Ge$_2$Si (I4/mmm) / rVV10 (remark: doubtful: it includes the strain energy of another functional's geometry) / total-energy difference E − E_Cmcm: 438.2 meV atom⁻¹
SnS (F$\bar{4}$3m) / r2SCAN (remark: doubtful: it includes the strain energy of another functional's geometry) / total-energy difference E − E_Cmcm: 356.6 meV atom⁻¹
LiTaO3 (Pnma) / TPSS (remark: doubtful: it includes the strain energy of another functional's geometry) / total-energy difference E − E_Cmcm: -73.48 meV atom⁻¹
wurtzite HgS (P63mc) / PBEsol (remark: doubtful: it includes the strain energy of another functional's geometry) / total-energy difference E − E_Cmcm: -216.3 meV atom⁻¹
cubic SrHfO$_3$ / r2SCAN / total-energy difference E − E_Cmcm: 27.08 meV atom⁻¹
rocksalt SnSe (Fm$\bar{3}$m) / rVV10 / total-energy difference E − E_Cmcm: -16.85 meV atom⁻¹
NaCuO$_2$ (Cmc2$_1$) / PBE+D3 (remark: doubtful: it includes the strain energy of another functional's geometry) / total-energy difference E − E_Cmcm: 19.30 meV atom⁻¹
GeS (P6$_3$/mmc) / r2SCAN+rVV10 (remark: doubtful: it includes the strain energy of another functional's geometry) / total-energy difference E − E_Cmcm: 135.6 meV atom⁻¹
cubic CaTiO$_3$, relaxed from Pm-3m / WC (remark: doubtful: it includes the strain energy of another functional's geometry) / total-energy difference E − E_Cmcm: 54.29 meV atom⁻¹
BaGe (P6$_3$/mmc), relaxed from the NiAs structure type / PET-OMAD-S (machine-learned potential) / total-energy difference E − E_Cmcm: 531.1 meV atom⁻¹
LaAlO3 (I4/mcm) / PBEsol / total-energy difference E − E_Cmcm: -82.00 meV atom⁻¹
tetragonal SrZrO3 (I4/mcm) / MACE-MPA-0 (machine-learned potential) / total-energy difference E − E_Cmcm: 4.18 meV atom⁻¹
TiFeO$_3$ (R3c) / revTPSS (remark: doubtful: it includes the strain energy of another functional's geometry) / total-energy difference E − E_Cmcm: -68.88 meV atom⁻¹
HCrO$_2$ (I4/m) / MACE-MPA-0 (machine-learned potential) / total-energy difference E − E_Cmcm: 53.58 meV atom⁻¹
SnTe (Pnma) / r2SCAN (remark: doubtful: it includes the strain energy of another functional's geometry) / total-energy difference E − E_Cmcm: -11.28 meV atom⁻¹
TlI (P6$_3$/mmc) / rev-vdW-DF2 / total-energy difference E − E_Cmcm: 104.5 meV atom⁻¹